1. hexagonal Pd2 Si1 [P6̄2m, no. 189], Fe₂P prototype, [21̄1̄0] tensile loading, all other stresses zero: DFT-PBEsol tensile stress (true) at 1% extension 1.11 GPa, tensile stress (true) at 2.5% extension 2.53 GPa, tensile stress (true) at 5% extension 4.26 GPa, tensile stress (true) at 7.5% extension 5.48 GPa, tensile stress (true) at 10% extension 6.52 GPa, tensile stress (true) at 11.2% extension 6.77 GPa